Computed values

crystal & symmetry & system & functional & lower H vibrational frequency ħω normal to the jump path in a rigid host lattice [meV] & higher vibrational energy ħω of H perpendicular to the migration path (host atoms fixed) [meV] \\
\hline
ZrSi2 & Cmcm & H migration by the interstitial mechanism, at the highest saddle for diffusion within the (010) plane, H next to 2 Si and 1 Zr & r²SCAN & 114 & 185 \\